DFT results

- rhombohedral Zr₃O(011̄2) surface [No. 167]: r²SCAN E_vac − EF 3.56 eV
- cubic Tm₃PbC(210) surface [No. 221]: r²SCAN E_vac − EF 3.41 eV
- tetragonal KBaZn₄As₄(001) surface [No. 123]: r2SCAN+rVV10 E_vac − EF 2.39 eV
- tetragonal Cu₃InTe₄(111) surface [No. 115]: r2SCAN+rVV10 E_vac − EF 4.94 eV
- rhombohedral Sc₂SnTe(101̄4) surface [No. 166]: r²SCAN E_vac − EF 4.10 eV
- Zr2Te3 [C2/m], (131) surface: r²SCAN E_vac − EF 4.03 eV
- rhombohedral Sc₃MgAu₄(123̄8) surface [No. 166]: r²SCAN E_vac − EF 3.51 eV
- RaY2O2 [I4/mmm], (001) surface: r2SCAN+rVV10 E_vac − EF 2.23 eV